DFT results

β-phase Ga2O3 (010) facet with a hydroxyl layer of 5.8 terminally bound and 5.8 bridge-bonded OH per nm², C atom (in C6H18HfN3; bonded to 3 H and N; one of 6 alike) of the adsorbed product of the step O-H* + Hf(NMe2)4 → O-Hf(NMe2)3* + HNMe2, coverage 0.73 per nm² by r2SCAN ΔSCF on r2SCAN+rVV10 geometries (remark: not checked against measurements; the product may have lower forms) → C 1s binding energy shift relative to C bonded to 3 H and one N in gas-phase TDMAH -0.92 eV, initial-state C 1s binding energy shift (vs. C bound to 3 H and N in gaseous TDMAH) -0.11 eV, ΔBE_final-state(C 1s) vs. C bonded to 3 H and N in Hf(NMe2)4(g) -0.81 eV
amorphous SiO2 with 4.1 OH per nm², C atom (in a molecule with no bond to the surface; bonded to 3 H and N; one of 6 alike) of intact adsorbed HfCp(NMe2)3, coverage 0.69 per nm² by r2SCAN ΔSCF on r2SCAN+rVV10 geometries (remark: not checked against measurements; one small patch, and a learned potential made the glass; the surface is metastable, as it has a lower form; at best metastable, as a reacted form is lower) → C 1s core-level shift relative to C bonded to 3 H and one N in gas-phase CpHf(NMe2)3 0.15 eV, initial-state C 1s CLS (ref.: C bonded to 3 H and N in gas-phase HfCp(NMe2)3) 0.85 eV, electronic relaxation component of the C 1s core-electron binding energy (CEBE) shift from C coordinated by 3 H and one N in gas-phase (C5H5)Hf[N(CH3)2]3 -0.70 eV
hydrogen-passivated Si0.5Ge0.5(100)-2×1 surface (one H on each dimer atom), C atom (in C7H7O; bonded to 2 H, O and C) of reacted benzaldehyde (turned into C7H7O (with H from the slab, on Si)), coverage 0.82 per nm² by r2SCAN ΔSCF on r2SCAN+rVV10 geometries (remark: not checked against measurements; one random arrangement of the alloy; other products may be lower) → core-level C 1s binding-energy shift (relative to C bonded to H, O and C in gaseous benzaldehyde) -1.92 eV, initial-state part of the C 1s shift (relative to C bonded to H, O and C in gaseous benzaldehyde) -0.39 eV, final-state (screening) part of the C 1s shift (relative to C bonded to H, O and C in gaseous benzaldehyde) -1.53 eV
clean α-Al2O3(0001) slab, C atom (in C2H5Zn; bonded to 3 H and C) of reacted ZnEt2 (split into C2H5Zn (on O) and C2H5 (on Al)), coverage 0.73 per nm² by PBEsol ΔSCF on r2SCAN+rVV10 geometries (remark: not checked against measurements; other products may be lower) → core-level C 1s binding-energy shift (relative to C bonded to 3 H and C in gaseous ZnEt2) 0.17 eV
monoclinic HfO2(-111) hydroxylated to 2.3 bridged and 2.3 terminal OH groups/nm², C atom (in C4H11HfN2; bonded to 3 H and N; one of 3 alike) of the adsorbed product of the step O-Hf(NMe2)3* → O-Hf(NMe2)(NMeCH2)* + HNMe2 (earlier: Hf(NMe2)4 binds at O-H and loses NMe2 as HNMe2), coverage 0.76 per nm² by PBEsol ΔSCF on r2SCAN+rVV10 geometries (remark: not checked against measurements; the product may have lower forms) → C 1s binding energy shift relative to C bonded to 3 H and one N in gas-phase TDMAH -0.46 eV
4H-SiC/SiO2 heterostructure formed on the polar faces (model no. 4), C atom (bonded to 3 Si at 1.78 to 1.79 Å; 2.1 Å from the defect's centre; 3.1 Å into the 4H-SiC from the interface at the C face (000-1) of 4H-SiC) at a Si vacancy (charge -3; spin moment 1 μB; 3.9 Å into the 4H-SiC from the interface at the C face (000-1) of 4H-SiC) in a stack by HSE06 ΔSCF (remark: atoms' shifts narrowly missed their lab check; one small model of the interface; the mean of any spin-split line) → C 1s core-level shift relative to the same atom in the defect-free structure -3.13 eV
bare Ru(0001), C atom (bonded to 3 H and N; one of 6 alike) of intact adsorbed ZrCp(NMe2)3, coverage 0.99 per nm² by RPBE ΔSCF on r2SCAN+rVV10 geometries (remark: not checked against measurements) → C 1s CLS vs. C bonded to 3 H and N in gaseous tris(dimethylamido)cyclopentadienylzirconium(IV), aligned to the vacuum level by adding the adsorbate-free slab's work function -0.35 eV
clean W(110) surface, C atom (bonded to H, O and 2 C) of intact adsorbed iPrOH, coverage 0.88 per nm² by PBEsol ΔSCF on r2SCAN+rVV10 geometries (remark: not checked against measurements) → core-level C 1s binding-energy shift (relative to C bonded to H, O and 2 C in gaseous iPrOH, after adding the adsorbate-free surface's work function) -0.61 eV
Ir(111) slab with a p(2×2) array of O adatoms in threefold fcc positions (¼ monolayer), C atom (in C14H17Ru; bonded to 3 C and Ru; one of 2 alike) of the adsorbed product of the step Ru(EtCp)2 → C14H17Ru* + H* (Ru(EtCp)2 dissociates at a C-H bond of an ethyl's CH3), coverage 0.98 per nm² by RPBE ΔSCF on r2SCAN+rVV10 geometries (remark: not checked against measurements; the product may have lower forms) → core-level C 1s binding-energy shift (relative to C bonded to 3 C and Ru in gaseous Ru(EtCp)2, after adding the adsorbate-free surface's work function) -0.33 eV
amorphous InGaZnO4 surface at a coverage of 6.9 OH per nm², C atom (bonded to 3 H and N; one of 6 alike) of intact adsorbed SiH(NMe2)3, coverage 0.86 per nm² by HSE06 ΔSCF on r2SCAN+rVV10 geometries (remark: not checked against measurements; one small patch, and a learned potential made the glass; the surface is metastable, as it has a lower form; at best metastable, as a reacted form is lower) → C 1s core-level shift (CLS) referenced to C with 3 H and one N as bonded neighbors in the free tris(dimethylamino)silane (3DMAS) molecule -0.73 eV
bare Si(100), with buckled dimers (p(2×2)), C atom (in C4H10Ga; bonded to 3 H and C; one of 2 alike) of reacted GaEt3 (split into C4H10Ga (on Si) and C2H5 (on Si)), coverage 0.85 per nm² by HSE06 ΔSCF on r2SCAN+rVV10 geometries (remark: not checked against measurements; other products may be lower) → C 1s binding energy shift relative to C bonded to 3 H and C in gas-phase GaEt3 -0.86 eV
pristine RuAl(110), C atom (bonded to 3 H and S) of intact adsorbed MeSH, coverage 1.00 per nm² by PBEsol ΔSCF on r2SCAN+rVV10 geometries (remark: not checked against measurements; at best metastable, as a reacted form is lower) → core-level C 1s binding-energy shift (relative to C bonded to 3 H and S in gaseous MeSH, after adding the adsorbate-free surface's work function) -1.83 eV
4H-SiC (#186), silicon–carbon complex (Si_C–C_i), 4H polytype, charge 0, on the C site with 4 Si at 1.89 Å, atom: C with 4 Si at 1.90 to 1.92 Å, 3.3 Å from the defect by r2SCAN ΔSCF (remark: such values missed their lab check) → carbon 1s core-electron binding energy minus its value at the same site in the defect-free lattice 0.27 eV, C 1s core-level binding energy shift relative to the average over C sites in the perfect crystal 0.29 eV, initial-state C 1s binding-energy shift with respect to the corresponding site in the pristine crystal 0.35 eV, ΔE_B(C 1s) due to final-state effects (vs. the same site in the pristine host) -0.08 eV
(10-10)-oriented GaN whose outermost Ga atoms each carry one NH2 and whose outermost N atoms each carry one H, C atom (in C6H6N; bonded to N and 2 C) of the adsorbed product of the step NH2* + aniline → NHPh* + NH3, coverage 1.01 per nm² by PBEsol ΔSCF on r2SCAN+rVV10 geometries (remark: not checked against measurements; the product may have lower forms) → shift in carbon 1s binding energy from that of carbon bonded to nitrogen and 2 carbon atoms in aniline vapour -1.85 eV
(10-10)-oriented AlN whose outermost Al atoms each carry one OH and whose outermost N atoms each carry one H, C atom (in C6H18HfN3; bonded to 3 H and N; one of 6 alike) of the adsorbed product of the step O-H* + Hf(NMe2)4 → O-Hf(NMe2)3* + HNMe2, coverage 1.08 per nm² by HSE06 ΔSCF on r2SCAN+rVV10 geometries (remark: not checked against measurements; the surface is metastable, as it has a lower form; the product may have lower forms) → C 1s binding energy shift relative to C bonded to 3 H and one N in gas-phase TDMAH -1.17 eV
bare Ge(100) p(2×2) surface with tilted dimers, C atom (bonded to 2 H, O and C) of intact adsorbed EtOH, coverage 0.78 per nm² by r2SCAN ΔSCF on r2SCAN+rVV10 geometries (remark: not checked against measurements; less sure, as electrons probably drifted into a level that the hole pulls down) → core-level C 1s binding-energy shift (relative to C bonded to 2 H, O and C in gaseous EtOH) -0.56 eV, final-state (screening) part of the C 1s shift (relative to C bonded to 2 H, O and C in gaseous EtOH) -2.14 eV
clean Rh(111) surface, C atom (in C4H4S; bonded to H, C and S, and to Rh of the surface) of reacted thiophene (rearranged), coverage 1.01 per nm² by PBEsol ΔSCF on r2SCAN+rVV10 geometries (remark: not checked against measurements; other products may be lower) → core-level C 1s binding-energy shift (relative to C bonded to H, C and S in gaseous thiophene, after adding the adsorbate-free surface's work function) -1.30 eV
clean Co(0001) surface, C atom (in C4H4S; bonded to H and C, and to 3 Co of the surface) of reacted thiophene (rearranged), coverage 1.19 per nm² by PBEsol ΔSCF on r2SCAN+rVV10 geometries (remark: not checked against measurements; other products may be lower) → core-level C 1s binding-energy shift (relative to C bonded to H, C and S in gaseous thiophene, after adding the adsorbate-free surface's work function) -1.77 eV
bare β-Si3N4(0001), C atom (bonded to 3 H and Si; one of 3 alike) of intact adsorbed SiMe3Cl, coverage 0.67 per nm² by PBEsol ΔSCF on r2SCAN+rVV10 geometries (remark: not checked against measurements; the surface is metastable, as it has a lower form; at best metastable, as a reacted form is lower) → C 1s core-electron binding energy shift (ΔCEBE) from the C site with 3 H and one Si as bonded neighbours in an isolated SiMe3Cl molecule 0.44 eV
pristine TiN(100), C atom (bonded to H, C and N; one of 2 alike) of intact adsorbed 1,3-dimethylimidazol-2-ylidene, coverage 0.86 per nm² by PBEsol ΔSCF on r2SCAN+rVV10 geometries (remark: not checked against measurements; the hole is probably overscreened in this small cell; a charge-transfer final state, so the main line may lie higher) → core-level C 1s binding-energy shift (relative to C bonded to H, C and N in gaseous IMe, after adding the adsorbate-free surface's work function) -1.46 eV
bare anatase TiO2(101), C atom (in C5HF6O2; bonded to 3 F and C; one of 2 alike) of reacted hexafluoroacetylacetone (enol) (split into C5HF6O2 (on Ti) and H (on O)), coverage 0.86 per nm² by PBEsol ΔSCF on r2SCAN+rVV10 geometries (remark: not checked against measurements; other products may be lower) → C 1s photoelectron binding-energy shift ΔE_b measured from the C of a free hexafluoroacetylacetone (Hhfac) molecule that is bonded to 3 F and C at heavy-atom distances of 1.32, 1.34, 1.35 and 1.54 Å -1.15 eV